crystal, theory, remark, calculated band gap [eV], highest occupied level relative to the bulk VBM [eV], lowest unoccupied level with respect to the bulk conduction band bottom [eV]
Σ19 (116)[1-10] symmetric tilt grain boundary in diamond-cubic Si, HSE06, "from thin grains and few k-points, so it can be tenths of an eV off; a lower structure may exist; may depend on the cell's size", 1.23, -0.09, 0.00